CuCdMnF6 [P-31c]
functional: r2SCAN meta-GGA
magnetic moment: 0.44 μB per atom